We ran WC on AlN₃Sc₂ (P3̄m1) and found that its theoretical VBM–CBM gap is 0.31 eV.

When N₃Nb₂Ta (C2/m) is calculated with GGA-PBEsol, the V/N is 10.5 A^3/atom.

When AsGa₄P₂Sb (Pmm2) is calculated with DFT-LDA (remark: doubtful: the gap is so narrow that the bands may be crossed or inverted), the theoretical VBM–CBM gap is 0.07 eV.

When AlO₄P (I4̄) (+2.4% strain along [110], no Poisson relaxation) is calculated with GGA-PBEsol, the average distance from each atom to its closest neighbor is 1.568 Å, the shortest O–X distance (X in the first shell) is 1.532 Å and the maximum first-shell bond length around oxygen is 1.533 Å.

We ran GGA-PBE on Pd2ScHg (Fm-3m) and found that its DOS within ~0.2 eV of EF is 0.597 states/eV per atom.

We ran GGA-PBEsol on AlCu₂GaO₄ (P3̄m1) (uniaxial strain ε = +2% along [0001]) and found that its electron effective mass is 0.51 mₑ.

We ran GGA-PBE on Sr2CuCl4I2 (I4/mmm) (at 4.5 GPa) and found that its V/N is 28.6 A^3/atom.

We ran GFN1-xTB (tight binding) on GaAs (R-3m) and found that its polycrystalline shear wave velocity is 2.327 km/s and its Debye temperature (elastic) is 262.3 K. In experiments on GaAs (F-43m), the transverse speed of sound is 3.35 km/s (300 K) and the Debye temperature is 356 K (210 K, calorimetric).

We ran GGA-PBEsol on O₆Pb₂SbSc (P4/mmm) and found that its unit-cell edge length a is 5.720 Å, its lattice constant c is 4.069 Å, its volumetric mass density is 8.446 g/cc, its average distance from each atom to its closest neighbor is 2.159 Å, its shortest Sc–X distance (X in the first shell) is 2.034 Å and its maximum first-shell bond length around scandium is 2.091 Å.

When CoNi₂PtSi₄ (Pm) (uniaxial strain ε = +2% along [001]) is calculated with r2SCAN meta-GGA, the unit-cell edge length a is 5.181 Å, the b-axis lattice constant is 3.326 Å, the lattice constant c is 5.901 Å, the volumetric mass density is 7.899 g/cc, the average distance from each atom to its closest neighbor is 2.300 Å and the shortest Ni–X distance (X in the first shell) is 2.244 Å.

When ILaS₄Ti₂ (P4/mmm) (keeping the YTi₂S₄I lattice) is calculated with GGA-PBEsol, the average distance from each atom to its closest neighbor is 2.445 Å and the average distance from the La site to its 8 nearest neighbors is 2.905 Å.

When PbSSeZn (P4/mmm) (pressurized to 6 GPa) is calculated with r2SCAN meta-GGA, the volume change is -7.713 %.

We ran DFT-LDA on IrMo₄Nb₂Pt (Pm) (uniaxial strain ε = +1.6% along [010]) and found that its V/N is 15.5 A^3/atom.

When wurtzite BN (-3% strain along [112̄0], no Poisson relaxation) is calculated with PET-OMAD-S (machine-learned potential), the E_strain is 15.30 meV atom⁻¹ and the uniaxial stress σ (positive in tension) is -28.59 GPa.

When CoGe₂Ni₃Si₂ (Pm) (+1.5% strain along [001], no Poisson relaxation) is calculated with r2SCAN meta-GGA, the average distance from each atom to its closest neighbor is 2.299 Å, the shortest Co–X distance (X in the first shell) is 2.246 Å and the maximum first-shell bond length around cobalt is 2.829 Å.

We ran r2SCAN+rVV10 on GeS₄Sb₂ (R3m) (uniaxial strain ε = -1% along [0001]) and found that its E_strain is 0.210 meV atom⁻¹ and its uniaxial stress σ (positive in tension) is -0.285 GPa.